First-principles data

the aqueous cleavage of the Si-N bond of Si(NH2)2(OH)-NHSiH3 (a cluster model of silicon nitride) by water (helped by H2SO4), 3 further explicit waters, etchant at 1 mol/L, its parts already together, associative path; ωB97M-V/SMD//B3LYP-D4 (remark: this method missed its lab check); ΔE<sub>elec</sub> of the adduct intermediate Int3 vs. separated reactants -154.4 kJ mol⁻¹; ΔE<sub>elec</sub> of hydrogen-transfer TS4 relative to infinitely separated reactants -133.0 kJ mol⁻¹; ΔE<sub>el</sub> for separated reactants → Int4 (adduct) -141.6 kJ mol⁻¹; electronic energy of TS5 (Si–N bond cleavage) relative to the separated reactants -107.3 kJ mol⁻¹; relative electronic energy of the product complex (separated reactants set to zero) -220.6 kJ mol⁻¹
ZrRhP (Pnma, no. 62), crystal structure from r2SCAN, cell edges b, a, c in order of increasing length; r²SCAN (remark: its Fermi surface is small, so slight doping could change this greatly); ballistic-limit conductance per cross-sectional area, current crossing the (001) plane 0.0483 ×10¹⁵ S/m²; ballistic-limit conductance per cross-sectional area, current crossing the (100) plane 0.0447 ×10¹⁵ S/m²; ballistic-limit conductance per cross-sectional area, current crossing the (010) plane 0.0462 ×10¹⁵ S/m²; ballistic-limit conductance per cross-sectional area, current crossing the (110) plane 0.0457 ×10¹⁵ S/m²; ballistic-limit conductance per cross-sectional area, current crossing the (101) plane 0.0460 ×10¹⁵ S/m²; ballistic-limit conductance per cross-sectional area, current crossing the (011) plane 0.0467 ×10¹⁵ S/m²
substitutional nitrogen impurity (N_O) in amorphous InGaZnO<sub>4</sub> prepared by melt quenching at 270 K/ps, Fermi level at E<sub>c</sub>, reference states 1/2 N<sub>2</sub> and 1/2 O<sub>2</sub>, first shell of the O site before defect formation: Ga 1.90 Å, Zn 1.98 Å, Zn 2.05 Å, In 2.19 Å; r²SCAN (remark: a learned potential made the glass; not checked against measurements, and a related check on crystals missed; one site in one model); energy of formation for charge state +1 5.42 eV; energy of formation for charge state -1 4.17 eV
an adlayer of CO on Rh(111), 1.01 nm² cell; rev-vdW-DF2; work function at an adsorbate density of 7.9 nm⁻² 7.17 eV; mean Bader partial charge summed over each adsorbate, at 7.9 adsorbates per square nanometer -0.23 e; work function at an adsorbate density of 9.9 nm⁻² 7.07 eV; mean Bader partial charge summed over each adsorbate, at 9.9 adsorbates per square nanometer -0.19 e; work function at an adsorbate density of 11.9 nm⁻² 7.06 eV; mean Bader partial charge summed over each adsorbate, at 11.9 adsorbates per square nanometer -0.17 e